Simulation summary

We ran harmonic transition-state theory on RPBE//rev-vdW-DF2 on Si3H8* scission to SiH3SiHSiH3* + H* over Ni-terminated δ-phase Ni2Si (100) (lattice axes b < a < c) carrying 2.9 preadsorbed CH2CHCH2 per nm² (1.05 nm² cell) (remark: the layer rearranges into a higher form than its reference, and a lower one may exist; an adsorbate has partly split; it may split as it lands) and found that its log10 k_fwd (s⁻¹) at 200 °C is 10.6, its log10 k_fwd (s⁻¹) at 300 °C is 11.1 and its log10 k_fwd (s⁻¹) at 400 °C is 11.4.